Simulation summary

According to DFT-PBE, Zr₂PbBaO₆ [Cmcm] has a hole mass (harmonic mean over directions) of 0.825 m_e.
At the DFT-PBE level, Zn₆MgSe₇ [R3m] (+1.6% biaxial strain in the (0001) plane) shows a hole mass (harmonic mean over directions) of 0.292 m_e, an energy relative to the unstrained cell of 3.885 meV/atom and a mean in-plane stress, positive in tension of 1.702 GPa.
At the DFT-PBEsol level, Cs₂SiSe₃ [C2/m] (+5.4% shear strain between [001] and [010]) shows a hole mass (harmonic mean over directions) of 1.472 m_e, an energy relative to the unstrained cell of 1.395 meV/atom and a shear stress of 0.229 GPa.
According to DFT-r2SCAN, ZrLaNO₂ [Pmma] (remark: doubtful) has a hole mass (harmonic mean over directions) of 0.667 m_e.
According to rev-vdW-DF2, ScB₅N₆ [P6̄2m] (on the lattice of AlB5N6) (remark: doubtful) has a hole mass (harmonic mean over directions) of 1.978 m_e.
At the DFT-r2SCAN level, PbSi₃C₄ [P4̄3m] shows a hole mass (harmonic mean over directions) of 0.605 m_e.
At the LAK level, RuLaSr₂O₆ [R3̄] (+3% biaxial strain in the (11-20) plane) (remark: doubtful) shows a hole mass (harmonic mean over directions) of 3.101 m_e.
According to DFT-PBE, titanium dioxide-II (-3% biaxial strain in the (010) plane) has a hole mass (harmonic mean over directions) of 1.203 m_e, an energy relative to the unstrained cell of 21.38 meV/atom and a mean in-plane stress, positive in tension of -10.62 GPa. In the lab, unstrained TiO2 (anatase, I41/amd) shows a hole mass of 0.8 m_e (298 K).